First-principles data

r2SCAN predicts that CrFe2Pt9 (space group P4/mmm) has a ⟨q_Bader⟩(Cr) of 1.17 e, a ⟨q_Bader⟩(Fe) of 1.05 e and a ⟨q_Bader⟩(Pt) of -0.36 e.
r2SCAN gives Pd3Au2Ga (space group Cmmm, #65) a ⟨q_Bader⟩(Pd) of -0.13 e, a ⟨q_Bader⟩(Au) of -0.17 e and a ⟨q_Bader⟩(Ga) of 0.73 e.
r2SCAN gives Sr3Ce2UN6 (space group C2/m, #12) a ⟨q_Bader⟩(Sr) of 1.42 e, a ⟨q_Bader⟩(Ce) of 1.92 e, a ⟨q_Bader⟩(U) of 2.32 e and a ⟨q_Bader⟩(N) of -1.74 e.
r2SCAN predicts that Sr2Ni3AuSb4 (space group P-4m2, #115) has a ⟨q_Bader⟩(Sr) of 1.41 e, a ⟨q_Bader⟩(Ni) of -0.32 e, a ⟨q_Bader⟩(Au) of -0.77 e and a ⟨q_Bader⟩(Sb) of -0.27 e.